Calculated properties

1. aqueous equilibrium [Ce(H2O)9]⁴⁺ + Cl⁻ ⇌ [CeCl(H2O)7]³⁺ + 2 H2O: PBE0-D3(BJ)/SMD//B3LYP-D4 with 12 explicit outer waters (remark: the same calculation in ωB97M-V/SMD missed its lab check; the method's mean absolute error on like measurements is 2.2 log units) common logarithm of the equilibrium binding constant at 25 °C 2.7
2. the aqueous equilibrium [In(H2O)6]³⁺ + CH5N ⇌ [In(CH5N)(H2O)5]³⁺ + H2O, ligand, in any protonation state: methylamine: r2SCAN-D4/SMD//B3LYP-D4 with 12 explicit outer waters (remark: the same calculation in ωB97M-V/SMD missed its lab check; the method's mean absolute error on like measurements is 1.9 log units) common logarithm of the equilibrium binding constant at 25 °C 5.5
3. reaction of [Cu(H₂O)₆]²⁺ with C₂O₄²⁻ in water to give [Cu(C₂O₄)(H₂O)₄] and 2 H₂O, ligand, in any protonation state: oxalate: ωB97M-V/SMD//B3LYP-D4 with no outer waters (remark: this method missed its lab check; the method's mean absolute error on like measurements is 8.1 log units) common logarithm of the equilibrium binding constant at 25 °C 18.5, standard molar Gibbs energy of reaction at 25 °C -105.8 kJ/mol
4. reaction [Cu(H₂O)₆]²⁺ + C₂H₆O₂ ⇌ [Cu(C₂H₆O₂)(H₂O)₅]²⁺ + H₂O in aqueous solution, ligand, in any protonation state: ethylene glycol: ωB97M-V/SMD//B3LYP-D4 with no outer waters (remark: this method missed its lab check; the method's mean absolute error on like measurements is 8.1 log units) common logarithm of the equilibrium binding constant at 25 °C 0.2, standard molar Gibbs energy of reaction at 25 °C -0.9 kJ/mol
5. aqueous complexation reaction [Au(H₂O)₄]³⁺ + C₃H₂O₄²⁻ = [Au(C₃H₃O₄)(OH)(H₂O)₂]⁺ + H₂O, ligand, in any protonation state: malonate: PBE0-D3(BJ)/SMD//B3LYP-D4 with 12 explicit outer waters (remark: the same calculation in ωB97M-V/SMD missed its lab check; the method's mean absolute error on like measurements is 2.2 log units) common logarithm of the equilibrium binding constant at 25 °C 14.1
6. reaction of [Co(H₂O)₆]³⁺ with C₂H₂N₃⁻ in water to give [Co(C₂H₃N₃)(OH)(H₂O)₄]²⁺ and H₂O, ligand, in any protonation state: 1,2,4-triazole: r2SCAN-D4/SMD//B3LYP-D4 with 12 explicit outer waters (remark: the same calculation in ωB97M-V/SMD missed its lab check; the method's mean absolute error on like measurements is 1.9 log units) common logarithm of the equilibrium binding constant at 25 °C 13.6
7. the aqueous equilibrium [Ru(NO3)2(H2O)4]⁺ + NO3⁻ ⇌ [Ru(NO3)3(H2O)3] + H2O, ligand, in any protonation state: nitrate: ωB97M-V/SMD//B3LYP-D4 with 12 explicit outer waters (remark: this method missed its lab check; the method's mean absolute error on like measurements is 1.8 log units) common logarithm of the equilibrium binding constant at 25 °C 3.6, standard molar Gibbs energy of reaction at 25 °C -20.5 kJ/mol
8. [Ba(H₂O)₉]²⁺ + C₂O₄²⁻ = [Ba(C₂O₄)(H₂O)₈] + H₂O (aqueous), ligand, in any protonation state: oxalate: ωB97M-V/SMD//B3LYP-D4 with no outer waters (remark: this method missed its lab check; the method's mean absolute error on like measurements is 8.1 log units) common logarithm of the equilibrium binding constant at 25 °C 3.9, standard molar Gibbs energy of reaction at 25 °C -22.5 kJ/mol
9. [CoF₂(H₂O)₄]⁺(aq) + F⁻(aq) ⇌ [CoF₃(H₂O)₃](aq) + H₂O: ωB97M-V/SMD//B3LYP-D4 with no outer waters (remark: this method missed its lab check; the method's mean absolute error on like measurements is 8.1 log units) common logarithm of the equilibrium binding constant at 25 °C 15.8, standard molar Gibbs energy of reaction at 25 °C -90.3 kJ/mol
10. formation of [InI(H₂O)₅]²⁺ from [In(H₂O)₆]³⁺ and I⁻ in aqueous solution with release of H₂O: r2SCAN-D4/SMD//B3LYP-D4 with no outer waters (remark: the same calculation in ωB97M-V/SMD missed its lab check; the method's mean absolute error on like measurements is 8.8 log units) common logarithm of the equilibrium binding constant at 25 °C 9.1
11. reaction of [Ga(H₂O)₆]³⁺ with C₂H₂N₃⁻ in water to give [Ga(C₂H₃N₃)(OH)(H₂O)₄]²⁺ and H₂O, ligand, in any protonation state: 1,2,3-triazole: ωB97M-V/SMD//B3LYP-D4 with 12 explicit outer waters plus a DLPNO-CCSD(T) correction found without them (remark: the same calculation in ωB97M-V/SMD missed its lab check; the method's mean absolute error on like measurements is 2.3 log units) common logarithm of the equilibrium binding constant at 25 °C 7.9
12. reaction of [Au(H₂O)₂]⁺ with C₃H₄N₂ in water to give [Au(C₃H₄N₂)(H₂O)]⁺ and H₂O, ligand, in any protonation state: imidazole: PBE0-D3(BJ)/SMD//B3LYP-D4 with 12 explicit outer waters (remark: the same calculation in ωB97M-V/SMD missed its lab check; the method's mean absolute error on like measurements is 2.2 log units) common logarithm of the equilibrium binding constant at 25 °C 9.3